Calculations on an ordered monolayer of the phosphonic acid C10H6F17O3P (R-PO(OH)2 → RPO3H* + ½ H2, R = 1H,1H,2H,2H-perfluorodecyl) on bare Ta(110) surface (areal density 3.26 nm⁻², 1-molecule supercell) with r2SCAN+rVV10 on rev-vdW-DF2 geometries (remark: this kind of calculation missed its lab check; such changes were mostly too negative) yield a coating-induced work function change of -2.02 eV.